First-principles data

Q: What does PBE+D3 give for SnGe2SiO8 [#6]?
A: The hole mass (harmonic mean over directions) is 1.452 m_e.

Q: What does mBJ give for Rb2PbGeO4 [#5]?
A: The hole mass (harmonic mean over directions) is 3.583 m_e.

Q: What does DFT-r2SCAN give for the barium zirconium titanium oxide Ba3ZrTi2O9 [#35] (under biaxial strain of -0.8% in the (100) plane) (remark: doubtful)?
A: The hole mass (harmonic mean over directions) is 1.259 m_e.

Task: estimate the DFT-PBEsol result for ordered Sn0.75Ge0.25O2 [#12] (ε_biax = +4.5% in the (010) plane, all other strains zero) (remark: doubtful: the gap is so narrow that the bands may be inverted).
Answer: hole mass (harmonic mean over directions) 1.567 m_e

Q: What does DFT (LDA) give for the yttrium gallium aluminum nitride Y3Ga2Al3N8 [#6] (lattice fixed to that of In3Ga2Al3N8) (remark: doubtful)?
A: The hole mass (harmonic mean over directions) is 2.976 m_e.

Q: What does DFT (LDA) give for the lead zirconium titanium oxide Pb2ZrTiO6 [#25] (remark: doubtful: the cell's symmetry or starting geometry may have kept it from a lower structure)?
A: The hole mass (harmonic mean over directions) is 0.495 m_e.

Task: estimate the DFT-PBEsol result for KLaAsCl [#160] (remark: doubtful).
Answer: hole mass (harmonic mean over directions) 2.718 m_e

Q: What does DFT-PBE give for the yttrium scandium aluminum nitride YSc2Al2N5 [#160] (pressure: 1.5 GPa)?
A: The hole mass (harmonic mean over directions) is 0.436 m_e.

Task: estimate the DFT-PBE result for HfSiC2 [#156] (under biaxial strain of -3% in the (0001) plane) (remark: doubtful).
Answer: hole mass (harmonic mean over directions) 1.545 m_e and energy relative to the unstrained cell 27.15 meV/atom

Q: What does DFT-r2SCAN give for the potassium aluminum hafnium oxide KAlHf2O6 [#123] (remark: doubtful)?
A: The hole mass (harmonic mean over directions) is 1.912 m_e.

Task: estimate the GLLB-SC result for gahnite (ZnAl2O4) (under biaxial strain of +3% in the (001) plane) (remark: doubtful).
Answer: hole mass (harmonic mean over directions) 1.146 m_e

Task: estimate the DFT (LDA) result for fluorite-type BaCl2 (ε_[001] = +0.75%, uniaxial).
Answer: hole mass (harmonic mean over directions) 1.048 m_e, energy relative to the unstrained cell 0.228 meV/atom and uniaxial stress, positive in tension 0.337 GPa

Task: estimate the DFT-PBE result for the bismuth gallium oxide BiGaO3 [#12].
Answer: hole mass (harmonic mean over directions) 0.739 m_e

Task: estimate the PBEsol+U result for Ba2ZrTiO6 [P4mm] (-3.6% biaxial strain in the (001) plane, other dimensions held) (remark: doubtful).
Answer: hole mass (harmonic mean over directions) 1.171 m_e

Task: estimate the DFT-PBEsol result for a 2D sheet of ordered SnS1.5Se0.5.
Answer: hole mass (harmonic mean over directions) 0.443 m_e

Task: estimate the DFT-r2SCAN result for zinc blende AlP [#216].
Answer: hole mass (harmonic mean over directions) 0.365 m_e and melting point 2244 K
When it is measured, the melting point is 2550 °C (cubic).